Calculated properties

r2SCAN gives GaAl3N4 [Cm] (at 600 K) a size of cubic forces relative to harmonic forces in per cent for classical thermal motion of 18, a four-phonon percentage of the total scattering rate of heat-carrying phonons of 5 and a 100 × κ_C/(κ_P + κ_C) of 0.00.
r2SCAN gives cubic Ba₂HfO₆Pt [Fm3̄m] (at 600 kelvin) a size of cubic forces relative to harmonic forces in per cent for classical thermal motion of 20, a four-phonon percentage of the total scattering rate of heat-carrying phonons of 11 and a 100 × κ_C/(κ_P + κ_C) of 11.
r2SCAN predicts that tetragonal B₂₄CMg₂ [P4̄n2] (at 300 kelvin) has a size of cubic forces relative to harmonic forces in per cent for classical thermal motion of 12, a four-phonon percentage of the total scattering rate of heat-carrying phonons of 8 and a 100 × κ_C/(κ_P + κ_C) of 7.
r2SCAN gives monoclinic CrMnS₄V [Cm] (at 300 kelvin) a size of cubic forces relative to harmonic forces in per cent for classical thermal motion of 19, a four-phonon percentage of the total scattering rate of heat-carrying phonons of 10 and a 100 × κ_C/(κ_P + κ_C) of 5.
r2SCAN gives orthorhombic Al₂O₄Sn [Ama2] (at 600 kelvin) a size of cubic forces relative to harmonic forces in per cent for classical thermal motion of 22, a four-phonon percentage of the total scattering rate of heat-carrying phonons of 23 and a 100 × κ_C/(κ_P + κ_C) of 19.
r²SCAN+U+rVV10 gives Mg3CoCl8 [R-3m] (at 600 K) a size of cubic forces relative to harmonic forces in per cent for classical thermal motion of 29, a four-phonon percentage of the total scattering rate of heat-carrying phonons of 12 and a 100 × κ_C/(κ_P + κ_C) of 16.
r2SCAN gives La4Si2O7S3 [I41/amd] (at 600 K) a size of cubic forces relative to harmonic forces in per cent for classical thermal motion of 20, a four-phonon percentage of the total scattering rate of heat-carrying phonons of 30 and a 100 × κ_C/(κ_P + κ_C) of 49.
r2SCAN predicts that Zn3ScAlO6 [R3m] (at 600 K) has a size of cubic forces relative to harmonic forces in per cent for classical thermal motion of 25, a four-phonon percentage of the total scattering rate of heat-carrying phonons of 14 and a 100 × κ_C/(κ_P + κ_C) of 5.
r2SCAN gives trigonal Er₂O₂Se (erbium oxyselenide) [P3̄m1] (at 600 kelvin) a size of cubic forces relative to harmonic forces in per cent for classical thermal motion of 20, a four-phonon percentage of the total scattering rate of heat-carrying phonons of 11 and a 100 × κ_C/(κ_P + κ_C) of 2.
r²SCAN+rVV10 predicts that Ba2Ag2NpS5 [C2/m] (at 300 K) has a size of cubic forces relative to harmonic forces in per cent for classical thermal motion of 21, a four-phonon percentage of the total scattering rate of heat-carrying phonons of 12 and a 100 × κ_C/(κ_P + κ_C) of 8.
r²SCAN+rVV10 predicts that Ba6AsP3 [R3] (at 600 K) has a size of cubic forces relative to harmonic forces in per cent for classical thermal motion of 30, a four-phonon percentage of the total scattering rate of heat-carrying phonons of 10 and a 100 × κ_C/(κ_P + κ_C) of 27.
r2SCAN predicts that orthorhombic AgCrS₄Ti [I2₁2₁2₁] (at 300 kelvin) has a size of cubic forces relative to harmonic forces in per cent for classical thermal motion of 19, a four-phonon percentage of the total scattering rate of heat-carrying phonons of 12 and a 100 × κ_C/(κ_P + κ_C) of 14.